Calculated properties

| formula | space group | case | theory | result |
|---|---|---|---|---|
| Al2NP | P-4m2, tetragonal | - | r²SCAN | lattice parameter a 3.526 Å; length of lattice vector c 9.433 Å; crystallographic density D_x 2.802 g/cm³; avg. NN distance r_NN 2.092 Å; shortest nearest-neighbor distance 1.954 Å |
| AlGa2InO6 | R3, rhombohedral | - | GGA-PBEsol | m_e* 0.24 mₑ |
| AlGa5As6 | R3, rhombohedral | neutral Al_As defect (site 3 of 4), 48 atoms per supercell | GGA-PBE | average outward displacement of the defect's nearest neighbors 0.019 Å; maximum displacement of a host atom from its unrelaxed position 0.082 Å |
| alpha-WSi2(001) surface | - | 11.7-Å-thick slab | rev-vdW-DF2 | average DOS within approximately ±0.2 eV of the Fermi level 0.519 states/eV per atom |